{"compound": "gaseous SnMe3(OiPr)⁻", "system": "doublet, anion of: isopropoxotrimethyltin", "method": "ωB97X-D3(BJ)", "remark": "the ion is at best metastable", "zero-point energy [eV]": 5.502}
{"compound": "vacancy-compensated Sr-doped HfO2 in the antipolar Pbca structure, 3.12% Sr on cation sites, 1.56% V_O on O sites", "system": "clamped to the polar phase's (111) plane at -1% biaxial strain, in its own lowest orientation, one quasi-random Hf31SrO63 cell", "method": "r²SCAN+rVV10", "remark": "not checked against measurements", "energy relative to the polar Pca21 film [meV per formula unit]": -23.0}
{"compound": "the gas-phase reaction As(NEt2)3 → As(NHEt)(NEt2)2 + C2H4", "method": "r²SCAN-D4//PBE0-D3(BJ)", "remark": "not checked against measurements", "reaction enthalpy at 298 K [kJ/mol]": 75.8}
{"compound": "CH3CH2CH3 adsorbed on Ni/Si-terminated NiSi(010) (axes b < a < c)", "method": "rev-vdW-DF2", "remark": "this method missed its lab check", "adsorption energy (negative if bound) [eV]": -0.32, "formation energy (against CH4(g) and H2(g)) [eV]": 1.02}
{"compound": "gaseous AsOBr3", "system": "name: tribromooxoarsenic", "method": "ωB97X-D3(BJ)", "Hirshfeld charge on the As atom [e]": 0.44, "Hirshfeld charge on the O atom [e]": -0.38, "Hirshfeld charge on each Br atom [e]": -0.02}
{"compound": "gas-phase dissociative electron attachment e⁻ + C5Me5 → C10H14⁻ (SMILES C=C1C(C)=C(C)C(C)=C1C) + H", "system": "parent molecule: pentamethylcyclopentadienyl radical", "method": "ωB97M-V//ωB97X-D3(BJ)", "remark": "not checked against measurements", "thermochemical threshold energy at 0 K [eV]": 2.04}
{"compound": "gas-phase reaction RhCl(CO)2 → Rh(CO)2 + Cl", "method": "a collision-limit estimate on CCSD(T)//PBE0-D3(BJ)", "remark": "not checked against measurements", "log10 of an upper bound on the high-pressure rate constant in s⁻¹ (200 °C)": -23.1, "log10 of an upper bound on the high-pressure rate constant in s⁻¹ (300 °C)": -16.1, "log10 of an upper bound on the high-pressure rate constant in s⁻¹ (400 °C)": -11.2}
{"compound": "borophosphosilicate glass with a 3:2:14 molar ratio of boron to phosphorus to silicon (model composition Si28B6P4O75)", "system": "reaction Si-O + H2 → Si-H + H-O of one molecule with one Si-O bond, at one 1.62 Å bond picked for a low product, with the attacked Si bonded to 4 O, and the leaving O to 1 B and 1 Si at an angle of 121° to the bond", "method": "rev-vdW-DF2 on r²SCAN+rVV10 geometries", "remark": "not checked against measurements; the glass is a bond-switching model; other bonds change too; includes a lasting rearrangement of the glass", "energy of the molecule beside the bond before it reacts (relative to the free gas and the empty glass) [eV]": 0.00}
{"compound": "gaseous NiBr2⁺", "system": "doublet, rearranged, cation of: nickel dibromide", "method": "ωB97X-D3(BJ)", "remark": "a ground state's spin is unsure", "harmonic wavenumber (mode 1 of 3 in ascending order) [cm-1]": 111, "harmonic wavenumber (mode 2 of 3 in ascending order) [cm-1]": 258, "harmonic wavenumber (mode 3 of 3 in ascending order) [cm-1]": 319}
{"compound": "a-SiO2 (4.1 OH/nm²)", "system": "reaction O-[C6H15Si]* + HfCp(NMe2)3 → O-Hf(C5H5)(NMe2)2* + [C6H15Si]NMe2 (HfCp(NMe2)3 = (cyclopentadienyl)tris(dimethylamido)hafnium) at a full inhibitor layer of butyl(dimethylamino)dimethylsilane (bound by SiMe2(nBu)(NMe2) + H* → SiC6H15* + C2H7N; 2.1 per nm²), 1.45 nm² cell, gas at 10 Pa", "method": "transition-state theory on rev-vdW-DF2//r²SCAN+rVV10", "remark": "not checked against measurements; a higher saddle may lie on the way; from a constrained structure, not a true saddle; one patch of a glass that a learned potential made; the slab has a lower form; with estimated vibrations", "log10 of the rate constant of the reaction from the adsorbed state in s⁻¹ (250 °C)": -19.6}
{"compound": "amorphous In2O3", "system": "O atom (bonded to 4 In; 3.98 Å from the defect) at interstitial H (charge +1; as a hydroxyl; nearest metals In at 2.7 Å, In at 2.8 Å, In at 3.1 Å, In at 3.2 Å and In at 3.2 Å)", "method": "r2SCAN", "remark": "not checked against measurements; a learned potential made the glass; includes a lasting rearrangement of the glass; without the cell's charged background, about 0.2 eV higher per unit of positive charge; with the core hole its sign may differ", "initial-state O 1s binding-energy shift (relative to its element's mean in the defect-free film) [eV]": 0.63, "initial-state O 1s binding-energy shift (relative to the same atom without the defect) [eV]": -0.08}
{"compound": "monoclinic HfO2(010) between W(110) electrodes with 5.6 more O per nm²", "system": "O atom (bonded to 1 Al at 1.87 Å, 2 Hf at 2.06 to 2.15 Å and 1 W at 2.59 Å; bonded to the added Al; 1.7 Å into the monoclinic HfO2(010) from the electrode's outer plane) at Al on W's site (in the electrode's outer plane) in a stack", "method": "LAK ΔSCF on r²SCAN geometries", "remark": "atoms' shifts narrowly missed their lab check; one small model of the interface; the oxide's binding energies are probably too high", "core-level O 1s binding energy (from the Fermi level, calibrated to one measured line) [eV]": 530.73}
{"compound": "Sc(Me-amd)2 adsorbed on Al/Sc-terminated Al3Sc(111)", "system": "Me-amd: N,N'-dimethylacetamidinate", "method": "rev-vdW-DF2", "C-C bond length within the adsorbate [Å]": 1.50}
{"compound": "the aqueous cleavage of the Si-N bond of Si(NH2)2F-NHSiH3 (a cluster model of silicon nitride) by acid hydrolysis with H3O⁺", "system": "6 further explicit waters, etchant at 1 mol/L, associative path", "method": "PBE0-D3(BJ)/SMD//B3LYP-D4", "remark": "this method missed its lab check", "Gibbs energy of the reactant complex relative to the separated reactants (25 °C) [kJ/mol]": -3.5, "Gibbs energy of the first transition state relative to the separated reactants (Si-O forms, 25 °C) [kJ/mol]": 17.4, "Gibbs energy of the first intermediate relative to the separated reactants (adduct, 25 °C) [kJ/mol]": -19.3, "Gibbs energy of the second intermediate relative to the separated reactants (adduct, 25 °C) [kJ/mol]": -24.5, "Gibbs energy of the third transition state relative to the separated reactants (2 H transfers, 25 °C) [kJ/mol]": -27.1, "Gibbs energy of the third intermediate relative to the separated reactants (adduct, 25 °C) [kJ/mol]": -61.0}
{"compound": "gas-phase reaction GeMe(NMe2)3 → GeMe(NMe2)2 + NMe2", "method": "CCSD(T)//PBE0-D3(BJ)", "remark": "not checked against measurements", "bond dissociation enthalpy at 298 K [kJ/mol]": 320.0}
{"compound": "Si2N2O", "space_group": "Cmc21", "system": "Sb on Si's site, charge +1", "method": "r2SCAN", "remark": "such values missed their lab check; the frozen core may make Si's shifts 10 to 20% too large", "initial-state Si 2p binding-energy shift from the perfect crystal (mean over 3 atoms 3.1 Å from the defect's centre, the lower in value of 2 sorts there) [eV]": 0.75, "initial-state Si 2p binding-energy shift from the perfect crystal (mean over 2 atoms 3.1 Å from the defect's centre, the higher in value of 2 sorts there) [eV]": 0.80, "initial-state Si 2p binding-energy shift from the perfect crystal (one atom 3.2 Å from the defect's centre) [eV]": 0.78, "initial-state Si 2p binding-energy shift from the perfect crystal (one atom 3.3 Å from the defect's centre) [eV]": 0.62}